Simulation summary

Si₂Ge-back-bonded Ge dangling bond near the interface of SiO₂ with strain-free Si₀.₇₅Ge₀.₂₅(001), 0.9 Å into the Si0.75Ge0.25 from interface 1, total charge 0, reaction: Ge-H → bare Ge + H in a nearby bond by r2SCAN + harmonic transition-state theory (remark: one path at one site in one model; the products have a lower arrangement; only H's modes are counted, with one too many at the saddle; no tunnelling; the same calculation in HSE06 missed its lab check) -> kr,H/kr,D at 125 °C 1.2, kr,H/kr,D at 400 °C 1.1